{"formula": "SrNi₂Ge₂", "sg": "I4/mmm", "case": "(101) face, 7.7 Å film", "xc": "PBEsol", "electron work function [eV]": 4.30}
{"formula": "Mg₃Zn₂O₅", "sg": "C2/m", "xc": "SevenNet-0 (machine-learned potential)", "atomic volume [A^3/atom]": 9.8}